Simulation summary

Task: estimate the transition-state theory on r2SCAN+rVV10 result for the reaction MoCl5 → MoCl5* (between the inhibitors) at a full inhibitor layer of C6H6 (bound by C6H6 → C6H5* + ½ H2; 2.7 per nm²) on bare W(110) (1.48 nm² cell, gas at 10 Pa) (remark: not checked against measurements; each molecule is taken to wait as the bound ion; from a constrained structure, not a true saddle; the adsorbed precursor is ionized, so this holds only at about one per cell; the inhibitors move aside, over an unknown barrier; the top may be a constrained point on the way into the layer; the top may be too high; with estimated vibrations).
Answer: log10 of the frequency factor for reaction of the adsorbed molecule in s⁻¹ at 400 °C 11.8 and common logarithm of the forward reaction rate coefficient (per second, from the adsorbed state) at 400 °C 4.6

Task: estimate the transition-state theory on r2SCAN+rVV10 result for the reaction O-H* + AlMe2(OiPr) → O-AlMe(OiPr)* + CH4 (AlMe2(OiPr) = isopropoxodimethylaluminium) at a full inhibitor layer of bis(dimethylamino)dimethylsilane (bound by SiMe2(NMe2)2 + H* → SiC4H12N* + C2H7N; 2.1 per nm²) on a-SiO2 (4.1 OH/nm²) (1.45 nm² supercell, gas pressure 10 Pa) (remark: not checked against measurements; one patch of a glass that a learned potential made; the slab has a lower form; with estimated vibrations).
Answer: log10 of the frequency factor for reaction of the adsorbed molecule in s⁻¹ at 250 °C 14.4

Task: estimate the transition-state theory on r2SCAN+rVV10 result for the reaction O-H* + MoCl5 → O-MoCl4* + HCl at a full inhibitor layer of pinacolborane (bound by HBpin + H* → BC6H12O2* + H2; 2.7 per nm²), less one molecule per cell, on a-Al2O3 (7.2 OH/nm²) (1.11 nm² supercell, gas pressure 10 Pa) (remark: not checked against measurements; one patch of a glass that a learned potential made; the slab has a lower form; with estimated vibrations).
Answer: log10 of the frequency factor for reaction of the adsorbed molecule in s⁻¹ at 400 °C 13.2 and common logarithm of the forward reaction rate coefficient (per second, from the adsorbed state) at 400 °C 4.9

Task: estimate the transition-state theory on r2SCAN+rVV10 result for the reaction [C4H9S]* + Hf(NO3)4 → NO3* + [C4H9S]Hf(NO3)3 at a full inhibitor layer of butanethiol (bound by BuSH + OH* → C4H9S* + H2O; 3.3 per nm²) on a-HfO2 (6.7 OH/nm²) (1.19 nm² supercell, gas pressure 10 Pa) (remark: not checked against measurements; from a constrained structure, not a true saddle; one patch of a glass that a learned potential made; the products lie above the transition state; with estimated vibrations).
Answer: log10 of the frequency factor for reaction of the adsorbed molecule in s⁻¹ at 250 °C 13.1

Task: estimate the transition-state theory on r2SCAN+rVV10 result for the reaction MoO2Cl2 → MoO2Cl* + Cl* at a full inhibitor layer of butanethiol (bound by BuSH → C4H9S* + ½ H2; 5.7 per nm²) on Ru(0001)-(2×2)-O (0.25 ML, hcp sites) (1.76 nm² supercell, gas pressure 10 Pa) (remark: not checked against measurements; from a constrained structure, not a true saddle; the inhibitors move aside, over an unknown barrier; the top may be a constrained point on the way into the layer; with estimated vibrations).
Answer: log10 of the frequency factor for reaction of the adsorbed molecule in s⁻¹ at 400 °C 12.8 and common logarithm of the forward reaction rate coefficient (per second, from the adsorbed state) at 400 °C 0.6

Task: estimate the transition-state theory on r2SCAN+rVV10 result for the reaction [C4H9S]* + Hf(NMe2)4 → NMe2* + [C4H9S]Hf(NMe2)3 (Hf(NMe2)4 = tetrakis(dimethylamido)hafnium) at a full inhibitor layer of butanethiol (bound by BuSH → C4H9S* + ½ H2; 5.0 per nm²), less one molecule per cell, on Mo(110), with half a layer of O in threefold hollows (2×1) (1.82 nm² cell, gas at 10 Pa) (remark: not checked against measurements; a higher saddle may lie on the way; an inhibitor lifts off the surface, over an unknown barrier; from a constrained structure, not a true saddle; the reference layer relaxed to a lower form; with estimated vibrations).
Answer: log10 of the frequency factor for reaction of the adsorbed molecule in s⁻¹ at 250 °C 7.8 and common logarithm of the forward reaction rate coefficient (per second, from the adsorbed state) at 250 °C -23.1

Q: What does transition-state theory on r2SCAN+rVV10 give for the reaction Ta(NtBu)(NMe2)3 → Ta(NtBu)(NMe2)2* + NMe2* (Ta(NtBu)(NMe2)3 = (tert-butylimido)tris(dimethylamido)tantalum) at a full inhibitor layer of butanethiol (bound by BuSH → C4H9S* + ½ H2; 6.1 per nm²), less one molecule per cell, on bare (111) face of copper (1.48 nm² supercell, gas pressure 10 Pa) (remark: not checked against measurements; a surface atom is drawn up, over an unknown barrier; an inhibitor lifts off the surface, over an unknown barrier; an unconfirmed saddle; includes a rearrangement of the surface; the inhibitors move aside, over an unknown barrier; with estimated vibrations)?
A: The log10 of the frequency factor for reaction of the adsorbed molecule in s⁻¹ at 250 °C is 10.5 and the common logarithm of the forward reaction rate coefficient (per second, from the adsorbed state) at 250 °C is -15.9.

Task: estimate the transition-state theory on r2SCAN+rVV10 result for the reaction Ru(tmm)(CO)3 → Ru(tmm)(CO)2* + CO* (Ru(tmm)(CO)3 = tricarbonyl(trimethylenemethane)ruthenium) at a full inhibitor layer of octylphosphonic acid (bound by OctPO3H2 → PC8H18O3* + ½ H2; 5.0 per nm²) on pristine (100) surface of TiN (1.78 nm² supercell, gas pressure 10 Pa) (remark: not checked against measurements; from a constrained structure, not a true saddle; with estimated vibrations).
Answer: log10 of the frequency factor for reaction of the adsorbed molecule in s⁻¹ at 250 °C 11.3 and common logarithm of the forward reaction rate coefficient (per second, from the adsorbed state) at 250 °C -37.5

Q: What does transition-state theory on r2SCAN+rVV10 give for the reaction [C2H3O2]* + CoCp2 → C5H5* + [C2H3O2]Co(C5H5)* (CoCp2 = bis(cyclopentadienyl)cobalt) at a full inhibitor layer of acetic acid (bound by AcOH → C2H3O2* + ½ H2; 6.8 per nm²) on bare Co(0001) (1.47 nm² cell, gas at 10 Pa) (remark: not checked against measurements; a structure isn't fully relaxed; from a constrained structure, not a true saddle; with estimated vibrations)?
A: The log10 of the frequency factor for reaction of the adsorbed molecule in s⁻¹ at 250 °C is 11.2 and the common logarithm of the forward reaction rate coefficient (per second, from the adsorbed state) at 250 °C is -23.5.